First-principles data

* Ba2NiCuP2 in P-6m2: DFT (r2SCAN) lightness (L*) 65, a* value -1, CIELAB b* (+ yellow, − blue) 11, C* 11
* ZrMn2P2 in I4/mmm: DFT (r2SCAN) d ln M/d ln V 3.19, modulus of hydrostatic compression 126 GPa
* Sr2ZrTiO6 in I4/m: r²SCAN shifted to the HSE06 gap direct absorption edge (α = 1 μm⁻¹) 4.44 eV, theoretical absorption edge offset above Eg 0.24 eV, direct absorption edge (α = 10 μm⁻¹) 4.69 eV, linear absorption coefficient (direct transitions, 589 nm) 0.00 per μm, photovoltaic efficiency limit of a 0.5 μm film from direct optical transitions 0.0 %
* Sn3Bi3Sb in P-1: r²SCAN+rVV10 N(EF) with SOC 0.49 per eV per atom
* CaPtGaSn in C2/m: DFT (r2SCAN) average interband contribution to Im(ε) in the 800–2500 nm range 30
* Sc12NiIn3 in P4/mmm: DFT (r2SCAN) volume magnetization μ0M 0.17 T, P(EF) 58 %
* RbLiHfSe3 in P21/m: r²SCAN+rVV10 formation energy -1.55 eV per atom
* Co3Mn3V2O16 in P1: r²SCAN+U Curie temperature TC 8.9 K, mean-field estimate of the ordering temperature 71 K, Curie–Weiss θ 61 K, magnon bandwidth W 45 meV
* Sc3IrIn3Si2 in P-62m: DFT (r2SCAN) orbital-resolved DOS at EF for Sc 3d (eV⁻¹ per Sc atom) 0.53, orbital-resolved DOS at EF for Ir 5d (eV⁻¹ per Ir atom) 0.15, orbital-resolved DOS at EF for In 5s (eV⁻¹ per In atom) 0.013, orbital-resolved DOS at EF for In 5p (eV⁻¹ per In atom) 0.11, orbital-resolved DOS at EF for Si 3p (eV⁻¹ per Si atom) 0.063
* Ba3Al2SnSi in Imm2: DFT (r2SCAN) unscreened plasma energy of the conduction electrons 1.99 eV, lowest principal unscreened plasma frequency 0.60 eV, lowest plasmon excitation energy 10.40 eV, absorptance averaged over the solar spectrum in the opaque limit 59 %, VLT (10 nm film) 32 %, spectral width of the indefinite-permittivity range 0.23 eV
* V6W2Al in C2/m: DFT (r2SCAN) worst-axis ρ0λ 16.8 ×10⁻¹⁶ Ω m²
* KCrHfS4 in Pm: DFT (r2SCAN) volume per atom 24.2 A^3/atom
* Y2Rh6BC in Fm-3m: DFT (r2SCAN) interband part of Im ε(ω) at a photon energy of 0.5 eV 7.8, interband part of Im ε(ω) at a photon energy of 0.75 eV 4.1, interband part of Im ε(ω) at a photon energy of 1 eV 7.5, interband part of Im ε(ω) at a photon energy of 1.25 eV 20, interband part of Im ε(ω) at a photon energy of 1.5 eV 35, interband part of Im ε(ω) at a photon energy of 2 eV 24
* Na4PbGe2S6 in C2: r²SCAN shifted to the HSE06 gap with spin–orbit coupling theoretical absorption edge offset above Eg 0.22 eV, direct absorption edge (α = 10 μm⁻¹) 3.18 eV, linear absorption coefficient (direct transitions, 589 nm) 0.00 per μm, photovoltaic efficiency limit of a 0.5 μm film from direct optical transitions 7.4 %
* InV9S12 in R-3: r²SCAN shifted to the HSE06 gap theoretical absorption edge offset above Eg 0.04 eV, direct absorption edge (α = 10 μm⁻¹) 1.17 eV, linear absorption coefficient (direct transitions, 589 nm) 27 per μm, photovoltaic efficiency limit of a 0.5 μm film from direct optical transitions 30.2 %
* C17H15BrO in C2: r²SCAN+rVV10 volume per atom 9.7 A^3/atom